| Formula | Case | Method | Remark | Result |
|---|---|---|---|---|
| the reaction SiI3CH3* → CH3* + SiI3* on Si-terminated tetragonal MoSi2(112) | - | harmonic transition-state theory on r2SCAN+rVV10//rev-vdW-DF2 | the same calculation in rev-vdW-DF2 missed its lab check on barriers; the surface itself rearranges; only an estimate, as no saddle converged; further bonds break past the saddle | log10 of the forward rate constant in s⁻¹ (200 °C) 9.2; log10 of the forward rate constant in s⁻¹ (300 °C) 9.9; log10 of the forward rate constant in s⁻¹ (400 °C) 10.4; log10 of the backward rate constant in s⁻¹ (300 °C, per site at unit coverages) -2.1; log10 of the reaction probability per collision from the gas (300 °C) -1.0 |
| H-transfer step from adsorbed CH2CHC(O)CHC to the Ru(0001) surface, CH2CHC(O)CHC* → CHCHC(O)CHC* + H* | - | harmonic transition-state theory on r2SCAN+rVV10//rev-vdW-DF2 | the same calculation in rev-vdW-DF2 missed its lab check on barriers | log10 of the forward rate constant in s⁻¹ (200 °C) 9.7; log10 of the forward rate constant in s⁻¹ (300 °C) 10.2; log10 of the forward rate constant in s⁻¹ (400 °C) 10.6; log10 of the backward rate constant in s⁻¹ (300 °C, per site at unit coverages) 6.8 |
| Mo(CO)3* → Mo(CO)2* + CO* on Mo(321) | - | harmonic transition-state theory on RPBE//rev-vdW-DF2 | - | log10 of the forward rate constant in s⁻¹ (200 °C) 9.3; log10 of the forward rate constant in s⁻¹ (300 °C) 10.0; log10 of the forward rate constant in s⁻¹ (400 °C) 10.5; log10 of the backward rate constant in s⁻¹ (300 °C, per site at unit coverages) 6.9 |
| O3* → O2* + O* on Rh(111) precovered with 4.0 Cl/nm² | in-plane cell area 1.01 nm² | harmonic transition-state theory on RPBE//rev-vdW-DF2 | an adsorbed state may be short-lived; it may split as it lands; a stray imaginary mode, so a lower structure may lie near; no saddle was found on the path | log10 of the forward rate constant in s⁻¹ (200 °C) 12.1; log10 of the forward rate constant in s⁻¹ (300 °C) 12.4; log10 of the forward rate constant in s⁻¹ (400 °C) 12.7 |